tetragonal AgIn$_5$Se$_8$ (space group P$\bar{4}$2m); r²SCAN+rVV10; shear modulus: 15.3 GPa; Young's modulus (Y): 39.8 GPa; Poisson's ratio: 0.30; calculated density: 5.52 g/cc; bulk modulus: 33.4 GPa; universal elastic anisotropy index: 1.4